DFT results

compound  space group  method  result
Mn2RhS6  C2/m  r2SCAN+rVV10  average Bader charge of Mn 1.32 e; average Bader charge of Rh 0.63 e; average Bader charge of S -0.54 e
triclinic C₂₂H₁₆O  P-1, no. 2  r2SCAN+rVV10  electron occupation of the 2p subshell per carbon atom 2.8; occupied C 2p band center relative to the valence band maximum -4.96 eV; electron occupation of the 1s subshell per hydrogen atom 0.7; occupied H 1s band center relative to the valence band maximum -5.81 eV; electron occupation of the 2p subshell per oxygen atom 4.6; occupied O 2p band center relative to the valence band maximum -3.34 eV
TaIr2Cu  I4/mmm  r²SCAN  calculated electronic band gap 0.00 eV
monoclinic Sc₈MgC₄  C2/m, no. 12  r²SCAN  average Bader charge of Sc 1.41 e; average Bader charge of Mg -1.49 e; average Bader charge of C -2.45 e